Compound & Symmetry & System & Functional & Remark & Result \\
\hline
Sc5MnCu4 & P4/mmm & (110) surface, 4.5 Å film & DFT-LDA & doubtful: it includes the strain energy of another functional's geometry & surface formation energy 1.23 J/m2 \\
TaPd$_{6}$Bi & P4/mmm & neutral Ta-site vacancy ($\mathrm{V_{Ta}}$), 32-atom cell & GGA-PBEsol & - & electronic density of states near the Fermi level (within about 0.4 eV) 0.432 states/eV per atom \\
CoPdSb2 & P-3m1 & - & GGA-PBEsol & - & incompressibility 136 GPa \\
ScGe$_{2}$TaO$_{8}$ & I$\bar{4}$m2 & Cl substituting for O ($\mathrm{Cl_{O}}$) (site 1 of 2), 1 in 32 & WC & doubtful: it includes the strain energy of another functional's geometry & substitution energy E$_{sub}$ 3.72 eV \\
alpha-TiAu & - & Ni substituting for Ti ($\mathrm{Ni_{Ti}}$), 1 in 16 & GGA-PBEsol & - & electronic density of states near the Fermi level (within about 0.4 eV) 0.710 states/eV per atom \\
BaAgAsTe3 & P21/m, #11 & - & GGA-PBEsol & - & Debye temperature from elastic constants 172.9 K \\
fluorite-type RaF$_{2}$ & - & - & HSEsol & - & calculated minimum vertical band gap 7.964 eV \\
Rh3Sn4 & R-3m & (10-11) surface, 7.0 Å film & r2SCAN meta-GGA & - & surface formation energy 0.91 J/m2 \\
Pd$_{2}$Te$_{3}$ & R$\bar{3}$m & - & r2SCAN meta-GGA & - & lattice constant a 4.058 angstrom; c-axis length 50.80 angstrom; density 8.191 g cm⁻³; mean distance to the closest neighbouring atom 2.680 angstrom; minimum atomic pair distance r$_{min}$ 2.636 angstrom \\
double perovskite La$_{2}$NiPtO$_{6}$(010) surface & - & 11.3 Å film & HSE06 hybrid DFT & - & maximum local spin moment 1.629 μB \\
Al$_{2}$Ga$_{4}$SeS$_{5}$ & Cm & - & rMS-RPBEl & - & direction-averaged hole mass m$_{h}$ (harmonic mean) 0.622 m_e \\
TiSi$_{2}$ & C2/c & Pd substituting for Si ($\mathrm{Pd_{Si}}$) (12-fold site), 1 in 20 & r2SCAN meta-GGA & - & substitution energy E$_{sub}$ 0.09 eV \\
BaCrO4 & I41/amd & (100) surface, 7.8 Å film & HSE06 hybrid DFT & - & mean distance to the closest neighbouring atom 1.807 angstrom; height difference between the highest and lowest nuclei in the film 6.468 angstrom; minimum atomic pair distance r$_{min}$ 1.602 angstrom \\
Ba$_{2}$NiO$_{4}$(001) surface & I4/mmm & 12.9 Å film & DFT-LDA & - & electronic density of states near the Fermi level (within about 0.2 eV) 1.094 states/eV per atom \\
Ti$_{3}$GeO$_{8}$ & P2 & neutral interstitial O ($\mathrm{O_{i}}$), 24-atom cell & HSE06 hybrid DFT & - & calculated largest E$_{g}$ near the Fermi energy 3.866 eV; calculated occupied-unoccupied gap 3.866 eV \\
Ga$_{4}$Al$_{2}$N$_{3}$P$_{3}$ & R3 & - & SevenNet-l3i5 (machine-learned potential) & - & single-crystal elastic constant C44 31.23 GPa; Voigt-Reuss-Hill Poisson ratio ν$_{VRH}$ 0.325; empirically estimated Vickers hardness 4.731 GPa; longitudinal sound velocity v$_{l}$ (polycrystalline) 5.399 km/s; transverse sound velocity v$_{t}$ of the polycrystalline aggregate 2.749 km/s; Debye temperature from elastic constants 366.9 K \\